Computed values

KNS3 (R3m) | r²SCAN | formation energy from the elements: -0.06 eV per atom
ordered GaAs₀.₅Sb₀.₅ (P4/nmm, no. 129) | PET-OMat-S (machine-learned potential) | formation energy from the elements: 0.03 eV per atom
LaHTeS (Pm, no. 6) | rev-vdW-DF2 | formation energy from the elements: -1.16 eV per atom
ordered Ge₀.₅SiSn₀.₅C (P3m1, no. 156) | GGA-PBEsol | formation energy from the elements: 0.47 eV per atom